{"formula": "BaSrCd2Sb4", "sg": "P4mm", "case": "1 + 1 superlattice", "xc": "PET-OMAD-S (machine-learned potential)", "highest zone-centre vibration of the computed cell [cm⁻¹]": 155.9}
{"formula": "Pb2CdHgS3Se", "sg": "R3m", "case": "1 + 1 superlattice", "xc": "MACE-MPA-0 (machine-learned potential)", "highest zone-centre vibration of the computed cell [cm⁻¹]": 227.8}
{"formula": "LiCu2Pd2In", "sg": "Imm2", "case": "1 + 1 superlattice", "xc": "PET-MAD-S 1.6 (machine-learned potential)", "highest zone-centre vibration of the computed cell [cm⁻¹]": 323.1}
{"formula": "Mo2SiP", "sg": "#26", "case": "1 + 1 superlattice", "xc": "PBEsol", "highest zone-centre vibration of the computed cell [cm⁻¹]": 418.1}